First-principles data

[PET-OMat-S (machine-learned potential)] Al3 Co2 Ru1 (space group P3m1): volume = 13.8 Å³/atom
[MACE-MPA-0 (machine-learned potential)] Al2 Mg1 Se4 (space group Aem2): volume = 26.1 Å³/atom
[SevenNet-l3i5 (machine-learned potential)] Ba2Cu2Cd2Te5 (space group P-1): volume = 32.4 Å³/atom
[DFT-r2SCAN] TaNi7 (space group P-6m2): volume = 11.3 Å³/atom
[DFT-PBEsol] Cd2GeSiP4 (space group I-4): volume = 21.6 Å³/atom
[DFT-r2SCAN] Ce1 Pt1 Si1 (space group I4_1md): volume = 20.7 Å³/atom
[DFT (LDA)] Na2 O6 Ru1 Sc1 (space group Fm-3m): volume = 11.6 Å³/atom
[SG4] W4Nb5 (space group P-3m1): volume = 16.6 Å³/atom
[DFT-r2SCAN] Au1 I5 Na4 (space group R-3m): volume = 32.2 Å³/atom
[DFT-r2SCAN] Mn6 O1 (space group P-31m), -1.5% uniaxial strain along [11-20]: volume = 9.9 Å³/atom
[DFT-r2SCAN] O4 Pb2 Ti1 (space group I4/mmm): volume = 14.1 Å³/atom
[MACE-MPA-0 (machine-learned potential)] Ca1 Fe1 Ir1 P2 (space group I-4m2): volume = 15.4 Å³/atom